## RbBaAsO4 in C2/m
HSE results
calculated lowest direct bandgap: 5.88 eV
density: 4.91 g cm⁻³
formation energy ΔE_cp relative to the most competing phases: 54 meV/atom

## KMoO3 in Pm-3m
r2SCAN+U results
volume: 12.2 A^3/atom

## SrCa2Br6 in P-31m, no. 162
optB88-vdW results
formation energy per atom: -2.17 eV per atom

## Pt2Ag2Au5In3 in P4/mmm, no. 123
r²SCAN results
net magnetization: 0.00 μB per atom